AsTaSe4, sheet
functional: DFT-LDA
remark: doubtful
electron work function: 5.47 eV

ordered CdSn₀.₅Ge₀.₅S₂, 2D form
functional: GGA-PBE
remark: doubtful
electron work function: 3.97 eV

TaTeSe, 2D form, uniaxial ΔL/L0 = +0.8% along the in-plane direction orthogonal to a shortest lattice vector
functional: GGA-PBEsol
electron work function: 5.01 eV

ordered FeSe₀.₇₅Te₀.₂₅, 2D form
functional: DFT-LDA
remark: doubtful
electron work function: 4.34 eV

ordered HfTe₁.₅S₁.₅, 2D form, biaxially strained in plane by +1%
functional: GGA-PBEsol
electron work function: 4.66 eV

WS₂, 2D form, ε = +6% along the shortest lattice translation, zero transverse strain
functional: DFT-LDA
electron work function: 5.99 eV

ZrTi3Te4P2, sheet
functional: PW91
electron work function: 4.93 eV

NbWTe₃S, 2D form
functional: HSE03
remark: doubtful: this k-mesh is coarse for a metal
electron work function: 5.13 eV

MoReS₄, 2D form, biaxially strained in plane by +0.8%
functional: GGA-PBEsol
electron work function: 4.51 eV

TaSe₂, 2D form
functional: GGA-PBEsol
electron work function: 4.80 eV

NbWTe4, sheet
functional: r2SCAN meta-GGA
electron work function: 5.07 eV

NbSnTe4, sheet
functional: GGA-PBEsol
electron work function: 4.92 eV

AuF₂, 2D form
functional: HSE06 hybrid DFT
remark: doubtful: this k-mesh is coarse for a metal
electron work function: 6.43 eV

CuC₂N₂S₂, 2D form
functional: PW91
electron work function: 5.55 eV

MoReS₂Se₂, 2D form
functional: GGA-PBEsol
remark: doubtful
electron work function: 4.09 eV

CuCdAsBr, 2D form, lattice fixed to that of CuZnAsBr
functional: GGA-PBE
remark: doubtful
electron work function: 4.79 eV

FeNiO₄, 2D form
functional: DFT-LDA
electron work function: 7.72 eV

MnCoSeTe, 2D form
functional: revPBE
remark: doubtful
electron work function: 4.00 eV

TiOCl, sheet
functional: DFT-LDA
electron work function: 5.39 eV

ZrSnSe₃Te, 2D form, biaxially strained in plane by -1.5%
functional: GGA-PBEsol
remark: doubtful
electron work function: 5.34 eV

NiO, 2D form
functional: GGA-PBE
electron work function: 4.59 eV

Ta2PdS6, sheet
functional: GGA-PBE
electron work function: 5.60 eV

ReWS3Se, sheet
functional: GGA-PBE
remark: doubtful
electron work function: 4.45 eV

ZrSnSe₄, 2D form, uniaxial ΔL/L0 = +2% along the in-plane direction orthogonal to a shortest lattice vector
functional: GGA-PBE
electron work function: 5.81 eV

LuNbS₆, 2D form
functional: GGA-PBE
electron work function: 5.78 eV

NbTe₂, 2D form, lattice fixed to that of VTe₂
functional: r2SCAN meta-GGA
electron work function: 4.75 eV

ordered HfSnS₀.₅Se₃.₅, 2D form
functional: GGA-PBE
remark: doubtful
electron work function: 5.77 eV

MoReSe₄, 2D form, uniaxial ε = +2.25% along the shortest lattice translation
functional: r2SCAN meta-GGA
electron work function: 4.39 eV

TaMoTe₄, 2D form
functional: GGA-PBE
electron work function: 4.80 eV

VSnS₄, 2D form, biaxially strained in plane by +2%
functional: GGA-PBEsol
electron work function: 6.04 eV

NbW₃S₈, 2D form, uniaxial ε = +1.2% along the shortest lattice translation
functional: r2SCAN meta-GGA
electron work function: 5.91 eV

SnSSe, 2D form, lattice fixed to that of WSSe
functional: GGA-PBEsol
electron work function: 5.13 eV